We ran PBE0-D3(BJ)//ωB97X-D3(BJ) on the dipolar dissociation (DD) channel e⁻ + SnF₃Br → Br⁻ + [SnF₃]⁺ + e⁻ (gas phase) (remark: not checked against measurements) and found that its thermodynamic energy threshold E_thr at 0 K is 9.91 eV.

When fcc Ir(111) with one adsorbed Si atom per cell (102 Å² surface cell) is calculated with LAK + Boltzmann transport (remark: the same calculation in r2SCAN missed its lab check), the diffuse scattering fraction 1 - p (0 for specular scattering) is 0.676, the (ρ_film − ρ0)·t/2 for a thick film with two identical surfaces is 4.00 μΩ cm nm, the defect cross-section for diffuse scattering is 20.3 Å² and the rise in ρd above the clean-surface value, normalised to one defect per nm² is 1.20 μΩ cm nm.

When a Ga atom (bonded to 4 O; 3.62 Å from the defect) at interstitial H (charge -1; as a hydroxyl; nearest metals In at 2.4 Å, In at 2.5 Å, In at 2.6 Å, Ga at 2.9 Å and In at 2.9 Å) in non-crystalline In-Ga oxide of metal composition In:Ga = 3:1 is calculated with r2SCAN meta-GGA (remark: such values missed their lab check; a learned potential made the glass; it may ionize in a larger cell; metals trap two of the electrons, and in HSE06 such forms are almost never as stable as charge +1), the ⁷¹Ga quadrupole coupling constant (C_Q) is 22.8 MHz and the electric-field-gradient (EFG) asymmetry η is 0.74.

We ran HSE06 on r²SCAN+rVV10 geometries on a substrate-free Hf₀.₅Zr₀.₅O₂ film with a thickness of 8 cation layers, cut parallel to the (011) plane of the polar Pca21 crystal (polar axis c, Hf and Zr in alternate planes, with 2 × (OH⁻ added on the positive face and H⁺ added on the negative face) per 37 Å² cell) (remark: not checked against measurements; sensitive to the arrangement of H; the k-mesh can miss a band edge) and found that its IP of the P+ surface is 6.68 eV, its VBM depth below the vacuum level of the negative polar face is 5.77 eV, its electron affinity (EA) on the face with positive polarisation charge is 2.07 eV, its Eea (negatively polarised face) is 1.16 eV and its calculated energy band gap (counting any surface states) is 4.6 eV.